Computed values

compound, space group, case, theory, remark, result
one Cu atom on free-standing monolayer 1H-WS2 with one S vacancy in the upper face, -, where it lands from above, r2SCAN+rVV10, -, q_Bader(Cu) 0.08 e; Hirshfeld magnetic moment of Cu 0.13 Bohr magnetons; spin moment of the whole cell (N↑ − N↓) 1 Bohr magnetons; minimum Cu–W distance 2.58 angstrom
Nb4N3, I4/mmm, "Cu migration by the vacancy mechanism, on Nb's site, paired with a vacancy of Nb", DFT (r2SCAN), -, "net atomic charge of Cu from Bader analysis, lowest-energy state -0.03 e; Cu magnetic moment in the lowest-energy configuration 0.0 Bohr magnetons; defect relaxation volume in the ground state -4.0 Å³; d_min(Cu-N) in the lowest-energy configuration 2.36 angstrom; d_min(Cu-Nb) in the lowest-energy configuration 2.67 angstrom"
a-SiO2 (low density) containing one interstitial Cu atom, -, "charge +1, mean over cells", DFT (r2SCAN), the glass is a bond-switching model, q_Bader(Cu) at the migration saddle 0.74 e; total magnetization at the diffusion saddle point 0 Bohr magnetons; d_NN(Cu) at the migration transition state 1.97 angstrom; distortion energy of the amorphous matrix at the saddle point for migration 0.59 eV
"one Cu atom on a free-standing 1H-WSe2 monolayer with an Se tetravacancy, two adjacent sites vacant in both the top and bottom faces", -, where it lands, r2SCAN+rVV10, -, q_Bader(Cu) 0.04 e; Hirshfeld magnetic moment of Cu 0.08 Bohr magnetons; spin moment of the whole cell (N↑ − N↓) 1 Bohr magnetons; minimum Cu–W distance 2.56 angstrom; minimum Cu–Se distance 2.68 angstrom
one Cu atom on free-standing monolayer 1H-MoTe2 with O in place of one Te of the upper face, -, where it lands from above, r2SCAN+rVV10, -, q_Bader(Cu) 0.38 e; Hirshfeld magnetic moment of Cu 0.15 Bohr magnetons; spin moment of the whole cell (N↑ − N↓) 1 Bohr magnetons; minimum Cu–O distance 1.98 angstrom; minimum Cu–Te distance 2.55 angstrom; minimum Cu–Mo distance 2.61 angstrom
pristine Cu(111), -, "surface Cu atom (bonded to 9 Cu, and to Br of the adsorbate; level with the adsorbate-free surface's top heavy atom; one of 4 alike) beside intact adsorbed AlBr3, coverage 1.14 per nm²", r2SCAN on r2SCAN+rVV10 geometries, -, "Q_Bader of Cu (ground state) 0.05 e; Q_Bader of Cu (final state, incl. core-hole charge) 0.54 e"
hexagonal NbN, P-6m2, "vacancy-mediated copper diffusion, on N's site, paired with a vacancy of N", DFT (r2SCAN), -, "net atomic charge of Cu from Bader analysis, lowest-energy state -0.91 e; Cu magnetic moment in the lowest-energy configuration 0.0 Bohr magnetons; defect relaxation volume in the ground state 9.8 Å³; d_min(Cu-Nb) in the lowest-energy configuration 2.29 angstrom; d_min(Cu-N) in the lowest-energy configuration 2.88 angstrom"
an extra Cu atom in amorphous AlN, -, "charge +1, mean over cells' lowest sites", DFT (r2SCAN), a learned potential made the glass, q_Bader(Cu) 0.34 e; spin moment of the whole cell (N↑ − N↓) 0 Bohr magnetons
Os, P63/mmc, "Cu migration by the vacancy mechanism, on Os's site, paired with a vacancy of Os", DFT (r2SCAN), -, "net atomic charge of Cu from Bader analysis, lowest-energy state 0.19 e; Cu magnetic moment in the lowest-energy configuration 0.0 Bohr magnetons; defect relaxation volume in the ground state -5.5 Å³; d_min(Cu-Os) in the lowest-energy configuration 2.65 angstrom"
Cu atom dissolved interstitially in amorphous SrTiO3, -, "charge +2, mean over cells' lowest sites", DFT (r2SCAN), a learned potential made the glass, q_Bader(Cu) 1.13 e; spin moment of the whole cell (N↑ − N↓) 1 Bohr magnetons
single Cu atom on freestanding 1T-PtSe2 monolayer with one Se vacancy in the top Se layer, -, where it lands from below, r2SCAN+rVV10, -, q_Bader(Cu) 0.46 e; Hirshfeld magnetic moment of Cu 0.07 Bohr magnetons; spin moment of the whole cell (N↑ − N↓) 1 Bohr magnetons; minimum Cu–Se distance 2.27 angstrom; minimum Cu–Pt distance 2.50 angstrom
cubic HfC, Fm-3m, copper replacing hafnium, DFT (r2SCAN), -, Cu Bader charge 0.73 e; atomic magnetic moment of copper 0.4 Bohr magnetons; Ω_rel -2.6 Å³; minimum Cu-C distance 2.35 angstrom
an extra Cu atom in borophosphosilicate glass with three B and two P to 14 Si, -, "charge -1, mean over cells' lowest sites", DFT (r2SCAN), the glass is a bond-switching model, q_Bader(Cu) 0.68 e; spin moment of the whole cell (N↑ − N↓) 0 Bohr magnetons
TiC, Fm-3m, Cu on C's site, DFT (r2SCAN), -, Cu Bader charge -0.67 e; atomic magnetic moment of copper 0.0 Bohr magnetons; Ω_rel 9.8 Å³; minimum Cu-Ti distance 2.37 angstrom; minimum Cu-C distance 3.05 angstrom
Cu atom dissolved interstitially in amorphous TiO2, -, "charge +1, mean over cells", DFT (r2SCAN), a learned potential made the glass, "Cu Bader charge, initial configuration of migration 0.87 e; net magnetic moment (spin) before the hop 0 Bohr magnetons; Cu nearest-neighbor distance before migration 1.90 angstrom; elastic strain energy of the glass network at the start of migration 0.52 eV"
cubic Fe, Im-3m, "cleavage along a (110) plane doped with Cu at Fe sites, 4.55 Cu per nm² or 1 per 4 primitive cells of the plane, neutral cell, cut between atomic planes 1.97 Å apart, with Cu on the relaxed surface after cleaving", DFT (PBEsol), -, Cu Bader charge -0.30 e; minimum Cu-Fe distance 2.415 angstrom; z(Cu) − z(topmost host atom) 0.00 angstrom; atomic magnetic moment of copper 0.13 Bohr magnetons